DFT results

* orthorhombic IrTi₃O [#63]: DFT (r2SCAN) E_form -1.60 eV atom⁻¹
* tetragonal RuFeVTi [#99]: DFT (r2SCAN) E_form -0.35 eV atom⁻¹
* Ca8Ir2Pt [Cm]: DFT (r2SCAN) E_form -0.39 eV atom⁻¹
* triclinic C₁₅H₁₅F₃N₂O₂S [#2]: r2SCAN+rVV10 E_form -0.35 eV atom⁻¹
* SrMgZnGe2 [I-4m2]: DFT (r2SCAN) E_form -0.47 eV atom⁻¹
* monoclinic Pt₃Pd₇ [#12]: DFT (r2SCAN) E_form -0.02 eV atom⁻¹
* monoclinic Ir₃Co₃W₂ [#6]: DFT (r2SCAN) E_form -0.16 eV atom⁻¹
* (H3O)2KAlF6 [Pa-3]: DFT (r2SCAN) E_form -2.21 eV atom⁻¹
* triclinic C₁₄H₁₇BrCl₂N₂S [#2]: r2SCAN+rVV10 E_form -0.14 eV atom⁻¹
* Ti3SnC [Cmcm]: DFT (r2SCAN) E_form -0.71 eV atom⁻¹
* monoclinic ZnH₂Se₂O₆ [#14]: DFT (r2SCAN) E_form -1.03 eV atom⁻¹
* hexagonal Ta₄GeC₂N [#187]: DFT (r2SCAN) E_form -0.69 eV atom⁻¹
* monoclinic CoCr₃Hf₂ [#12]: DFT (r2SCAN) E_form -0.01 eV atom⁻¹
* orthorhombic ZnAuCa [#44]: DFT (r2SCAN) E_form -0.64 eV atom⁻¹
* monoclinic NaSnAsO₇C [#4]: DFT (r2SCAN) E_form -1.59 eV atom⁻¹
* orthorhombic Al₇Pd [#63]: DFT (r2SCAN) E_form -0.17 eV atom⁻¹
* tetragonal Ru₄MgY₅ [#123]: DFT (r2SCAN) E_form -0.30 eV atom⁻¹
* KEuFeO3 [Cmcm]: r2SCAN+U E_form -2.14 eV atom⁻¹
* tetragonal AlFeO₄ [#109]: r2SCAN+U E_form -1.93 eV atom⁻¹
* orthorhombic AlCu₂F₆ [#58]: DFT (r2SCAN) E_form -2.55 eV atom⁻¹
* trigonal Nb₃Sr₂KO₉ [#164]: DFT (r2SCAN) E_form -3.03 eV atom⁻¹
* Ca8Bi5Te [I-4]: r2SCAN+rVV10 E_form -1.18 eV atom⁻¹
* tetragonal AuPd₉Fe₂ [#123]: DFT (r2SCAN) E_form -0.14 eV atom⁻¹
* rhombohedral Zn₆RhMg₁₂ [#148]: DFT (r2SCAN) E_form -0.12 eV atom⁻¹
* trigonal Hf₃CP₂ [#164]: DFT (r2SCAN) E_form -1.22 eV atom⁻¹
* PbGe(PO4)2 [C2/m]: DFT (r2SCAN) E_form -2.14 eV atom⁻¹
* C22H14N4O4 [P-1]: r2SCAN+rVV10 E_form 0.03 eV atom⁻¹
* rhombohedral Ni₄RaO₈ [#166]: r2SCAN+U E_form -1.23 eV atom⁻¹
* tetragonal In₃NiSc₄ [#123]: DFT (r2SCAN) E_form -0.53 eV atom⁻¹
* YAlGe [I4/mmm]: DFT (r2SCAN) E_form -0.69 eV atom⁻¹
* orthorhombic Ga₈Co₂Eu [#55]: DFT (r2SCAN) E_form -0.34 eV atom⁻¹
* tetragonal ZnRh₃Y₂Si₄ [#115]: DFT (r2SCAN) E_form -0.94 eV atom⁻¹